DFT results

With DFT-HSE06, we obtain for orthorhombic Sc2HfN3 (space group Immm) a θD from the mean sound velocity of 727.1 K.
Calculations on trigonal NiNbTe (space group P3m1) with rVV10 yield a θD from the mean sound velocity of 219.6 K.